Computed values

When SiI₄/c-TaN(100), clean surface, distorted (coverage 0.65 per nm², reacted: split into SiI2 (on Ta) and 2 × I (on Ta), 2 I-Si bonds opened) is calculated with r2SCAN+rVV10 (remark: this method missed its lab check; the thin slab distorts; the surface is metastable, as it has a lower form; other products may be lower), the adsorption energy with surface reaction, referenced to the gas-phase molecule (exothermic negative) is -5.56 eV.

We ran r2SCAN with semicore states on the 48 In atoms in amorphous phase of In-Ga-Zn-O with 4:1:1 cation stoichiometry (defect-free quenched configuration #6) (remark: such values missed their lab check, which had only other elements; a learned potential made the glass) and found that its ¹¹⁵In C_Q magnitude averaged over all sites is 230 MHz, its mean absolute value of C_Q (e²qQ/h) for ¹¹⁵In in the 18 InO5 polyhedra is 275 MHz and its mean absolute value of C_Q (e²qQ/h) for ¹¹⁵In in the 27 InO6 polyhedra is 197 MHz.

When Ni on Ga's site in zinc-blende GaAs (F-43m) (in its lowest form at each charge) is calculated with HSE06 (remark: a charge isn't stable at this strain), the thermodynamic transition level ε(-1/-2) relative to the valence band maximum at a hydrostatic volumetric strain of +1.5% is 1.260 eV, the charge transition level ε(-1/-2) relative to the VBM at +2% biaxial strain in the (001) plane, most favorable defect orientation is 1.129 eV and the (-1/-2) charge transition level above the VBM at +1% strain under uniaxial stress along [110], most favorable defect orientation is 1.251 eV.

We ran HSE06 on r2SCAN+rVV10 geometries on polar o-Hf₀.₅Zr₀.₅O₂ with 3.12% of the cations replaced by Ba and 1.56% of the O sites left vacant as compensation ((001) film with εxx = εyy = -3% in the film plane, one Zr₁₆Hf₁₅BaO₆₃ SQS supercell, homogeneous reversal via space group Pbcm, O atoms traversing the cation planes) (remark: not checked against measurements) and found that its energy barrier for polarization reversal is 122.5 meV per formula unit.

When Zn_C in ditungsten carbide (#162) (lowest-energy inequivalent site) is calculated with PBEsol on r2SCAN geometries (remark: not checked against measurements), the defect formation energy of dissolved Zn, carbon chemical potential from diamond, Zn from its bulk is 4.35 eV.

When a free-standing 0.87 nm diameter [2-1-10] nanowire of Pd2Si (P-62m) (27 atoms per repeat, as Pd18Si9) is calculated with r²SCAN (remark: partly reconstructed from the ideal cut), the N(EF) is 0.267 states/(eV atom).

We ran r²SCAN on nickel on the indium site at the undissociated screw dislocation in indium phosphide (#216) (Burgers vector 1/2⟨110⟩, line along ⟨110⟩, core structure: glide set, reconstructed with a double period, one defect per 16.7 Å of line) (remark: this method missed its lab check in Si) and found that its segregation energy from the bulk (charge state -1) to the dislocation core (charge state 0), Fermi level at mid-gap, sign chosen so that positive means attraction is 0.58 eV, its Eb to the dislocation (q = 0, Eb > 0 attractive) is 0.69 eV and its Eb to the dislocation (q = -1, Eb > 0 attractive) is 0.19 eV.

We ran rev-vdW-DF2 on N(CH3)2 adsorbed on Al/Ru-terminated RuAl(110) and found that its net atoms-in-molecules (AIM) charge of the adsorbate is -0.63 e, its adsorption-induced work function shift Δφ for a surface area of 1.01 nm² per adsorbate is -0.58 eV and its highest harmonic wavenumber of the adsorbate is 2955 cm^-1.

When the gas-phase dissociative ionization e⁻ + CoCp(thf) → CoCp⁺ + THF + 2 e⁻ (thf: tetrahydrofuran) is calculated with B2GP-PLYP-D3(BJ)//ωB97X-D3(BJ) (remark: not checked against measurements), the reaction threshold energy from thermochemistry at 0 K is 8.23 eV.

When the etch step (*Ge)(*Si)(*SiH)GeH + HF(g) → (*Ge)(*Si)GeHF + *SiH2 (HF breaking the Ge-Si dimer bond) on Si₀.₅Ge₀.₅(100)-(2×1):H (one H per dimer atom) (bond cleavage at the Ge initially bound to H (1.54 Å), Si (2.40 Å), Si (2.46 Å) and Ge (2.44 Å), the broken bond being 2.46 Å long, 1.22 nm² cell) is calculated with transition-state theory on RPBE//r2SCAN+rVV10 (remark: r2SCAN+rVV10 missed its lab check on barriers; one random arrangement of the alloy), the log10 reaction rate (s⁻¹ per free site, from gas, 1 Torr, 25 °C) is -21.0, the log10 reaction rate (s⁻¹ per free site, from gas, 1 Torr, 250 °C) is -10.4 and the log10 reaction rate (s⁻¹ per free site, from gas, 1 Torr, 600 °C) is -4.7.

We ran harmonic transition-state theory on RPBE//rev-vdW-DF2 on the decomposition of surface-bound Al(CH₃)F to surface-bound AlF and CH₃ on aluminum-terminated Ni₂Al₃(101̄1) (remark: the barrier may be too low, as DFT didn't follow the whole path) and found that its log10 kf(200 °C) in s⁻¹ is 7.5, its log10 kf(300 °C) in s⁻¹ is 8.4, its log10 kf(400 °C) in s⁻¹ is 9.1 and its common logarithm of the rate constant of the back reaction in s⁻¹ per site, at 300 °C and unit coverages is 4.5.

We ran HISS on an N vacancy near the interface of SiO2 on Si3N4 (model 2) (0.0 Å deep in a-Si₃N₄, measured from interface 1) (remark: one site in one model; shallow levels aren't counted; the defect moves or rebonds away from this site; includes a wider rearrangement of the stack; its rebonding leaves an atom further out short of a bond) and found that its stable charge state at the VBM of amorphous Si₃N₄ is 3 e and its equilibrium charge state at EF = EC in a-Si₃N₄ is -1 e.

We ran r²SCAN on an O atom (bonded to 2 Ga and 1 Zn; 2.67 Å from the defect) at an O vacancy (charge 0; the missing O was bonded to 1 In, 1 Ga and 1 Zn; nearest metals Ga at 1.6 Å, In at 1.6 Å, Zn at 2.0 Å, In at 3.3 Å and Zn at 3.4 Å) in amorphous In-Ga-Zn oxide (In:Ga:Zn = 2:1:2) (remark: such values missed their lab check; a learned potential made the glass) and found that its NQCC C_Q for ¹⁷O is 4.38 MHz and its ηQ is 0.46.

When Sc on Mg's site next to Ti on Mg's site in MgO (Fm-3m) (charge +1, spin 1, about C2v symmetry, nucleus: O with 5 Mg at 2.10 to 2.13 Å and 1 Ti at 2.13 Å, 2.13 Å from the atom with the most spin, mean of 2 alike) is calculated with PBEsol on HSE06 geometries, the isotropic part of the ¹⁷O hyperfine tensor is 0.93 MHz, the anisotropic part b of the ¹⁷O hyperfine interaction (A∥ = a_iso + 2b) is -2.04 MHz, the eQV_zz/h at the ¹⁷O nucleus is 0.79 MHz and the spin density integrated over the atom's Voronoi cell is 0.033 electrons.

We ran r²SCAN on AlN with dual cation substitution by In (8.33%) and La (8.33%) in the layered-hexagonal (h-BN-type) phase, layers held planar (fully relaxed Al₄₀In₄La₄N₄₈ supercell, one special quasi-random structure) (remark: the same calculation in HSE06 missed its lab check) and found that its calculated VBM–CBM gap (counting any defect levels) is 2.53 eV.

We ran optB88-vdW//rev-vdW-DF2 on the reaction Si2H6* → 2 SiH3* on Ni-terminated δ-Ni2Si(100) (axes b < a < c) precovered with 13.4 Si per nm² (slab cell with a surface area of 1.05 nm²) (remark: not checked against measurements; the surface itself rearranges) and found that its reaction energy at infinite separation of the adsorbed species is -1.33 eV.